rev-vdW-DF2 run on rhombohedral ZnSnS2 (R3m), isolated sheet, 2 monolayers finished: mean distance to the nearest neighbour = 2.441 Å, height between the outermost atoms = 12.54 Å, mean spacing of the layers = 7.772 Å
DFT (PBEsol) run on O'3-NaNiO2 (C2/m) (remark: doubtful: two programs disagree under PBEsol) finished: spin polarisation near the Fermi level = 65.31 %
DFT (PBE) run on willemite-II Si3N4, N-site O, substitution level 1/16 (remark: doubtful: it includes the strain energy of another functional's geometry) finished: substitution energy = 0.76 eV
SevenNet-l3i5+D3(BJ) (machine-learned potential) run on monoclinic Zr2N2O (P21/m), neutral Zr monovacancy (4-fold site), pure-element reservoirs, 40-atom supercell finished: formation energy = 10.49 eV
DFT (PBEsol) run on wurtzite InN, (10-10)-oriented surface, film 9.3 angstroms in thickness finished: surface energy = 1.34 J/m²
r2SCAN+D4 run on Al4In2Te3Se3, isolated sheet (remark: doubtful: it includes the strain energy of another functional's geometry) finished: formation energy = -0.55 eV per atom
rigid-ion Morse (force field) run on rhombohedral CaZnO2 (R-3m) finished: volume = 11.3 Å³ per atom
DFT-LDA run on NbB, (001)-oriented film, approx. thickness 8 Å, Mo instead of the outermost Nb finished: density of states within about 0.2 eV of the Fermi level = 0.570 states/eV per atom
DFT (PBEsol) run on tetragonal AgO4I (I-42m), (110)-oriented surface, film 14.7 angstroms in thickness finished: ionization energy = 6.73 eV
LAK run on hexagonal Ge3C (P-6m2) finished: density of states within about 0.4 eV of the Fermi level = 0.099 states/eV per atom
DFT (PBEsol) run on orthorhombic RuNiGe2 (Pmc21) finished: volume = 13.8 Å³ per atom
DFT (PBEsol) run on tetragonal PdPb2 (I4/mcm) finished: formation energy = -0.22 eV per atom